DFT results

r²SCAN run on (NH₄)₂In₂B₂P₄O₁₆(OH)₂ (P1̄, no. 2) finished: O 2p orbital occupancy per atom = 5.0, centre of gravity of the occupied O 2p states with respect to the top of the valence band = -2.76 eV
r²SCAN run on lanthanum rhodium palladium phosphide La₂RhPdP₂ (P6̄m2, no. 187) finished: Pd 4d orbital occupancy per atom = 9.2, band center ε_4d − E_F of occupied Pd states = -3.45 eV, P 3p orbital occupancy per atom = 3.8, band center ε_3p − E_F of occupied P states = -3.21 eV
r²SCAN run on lanthanum rhodium carbide LaRhC₂ (Amm2, no. 38) finished: La 5d orbital occupancy per atom = 1.8, band center ε_5d − E_F of occupied La states = -3.51 eV, La 4f orbital occupancy per atom = 0.2, band center ε_4f − E_F of occupied La states = -2.18 eV, Rh 4d orbital occupancy per atom = 8.1, band center ε_4d − E_F of occupied Rh states = -2.62 eV
r²SCAN run on strontium osmium oxide Sr₁₁Os₄O₂₄ (I4₁/a, no. 88) finished: Os 5d orbital occupancy per atom = 4.9, centre of gravity of the occupied Os 5d states with respect to the top of the valence band = -5.83 eV, O 2p orbital occupancy per atom = 5.0, centre of gravity of the occupied O 2p states with respect to the top of the valence band = -3.33 eV
r²SCAN run on NaTeO₂Cl (P2₁/m, no. 11) finished: O 2p orbital occupancy per atom = 5.0, centre of gravity of the occupied O 2p states with respect to the top of the valence band = -2.65 eV
r²SCAN run on cerium gadolinium sulfide CeGd₃S₄ (C2/m, no. 12) finished: Ce 5d orbital occupancy per atom = 2.2, Ce 4f orbital occupancy per atom = 1.3, band center ε_4f − E_F of occupied Ce states = -0.49 eV, Gd 5d orbital occupancy per atom = 2.1, Gd 4f orbital occupancy per atom = 7.1, band center ε_4f − E_F of occupied Gd states = -6.00 eV
r²SCAN run on americium ruthenium oxide Am₅Ru₂O₁₂ (C2/m, no. 12) finished: Am 6d orbital occupancy per atom = 1.2, band center ε_6d − E_F of occupied Am states = -4.58 eV, Am 5f orbital occupancy per atom = 6.1, band center ε_5f − E_F of occupied Am states = -1.02 eV, Ru 4d orbital occupancy per atom = 6.0, band center ε_4d − E_F of occupied Ru states = -3.88 eV
r²SCAN run on intermetallic MnNiGa₂ (P4/mmm, no. 123) finished: Ga 4p orbital occupancy per atom = 2.5, band center ε_4p − E_F of occupied Ga states = -4.40 eV
r²SCAN+rVV10 run on ordered Mg₀.₂Hg₀.₈Te (P3m1, no. 156) finished: Hg 5d orbital occupancy per atom = 10, band center ε_5d − E_F of occupied Hg states = -7.05 eV, Te 5s orbital occupancy per atom = 1.9, band center ε_5s − E_F of occupied Te states = -11.30 eV, Te 5p orbital occupancy per atom = 4.9, band center ε_5p − E_F of occupied Te states = -2.42 eV
r²SCAN run on Hf3Fe2Pd2As4 (Pm) finished: As 4s orbital occupancy per atom = 1.5, band center ε_4s − E_F of occupied As states = -12.19 eV, As 4p orbital occupancy per atom = 3.8, band center ε_4p − E_F of occupied As states = -4.30 eV
r²SCAN run on intermetallic BaPd₂Au (R3̄m, no. 166) finished: Ba 5p orbital occupancy per atom = 6.0, band center ε_5p − E_F of occupied Ba states = -13.70 eV, Pd 4d orbital occupancy per atom = 9.5, band center ε_4d − E_F of occupied Pd states = -2.43 eV, Au 5d orbital occupancy per atom = 9.8, band center ε_5d − E_F of occupied Au states = -4.44 eV
r²SCAN run on intermetallic LaGa₂Sn₂ (Cmcm, no. 63) finished: Ga 4p orbital occupancy per atom = 1.9, band center ε_4p − E_F of occupied Ga states = -3.99 eV, Sn 5s orbital occupancy per atom = 1.5, band center ε_5s − E_F of occupied Sn states = -6.87 eV, Sn 5p orbital occupancy per atom = 2.4, band center ε_5p − E_F of occupied Sn states = -2.41 eV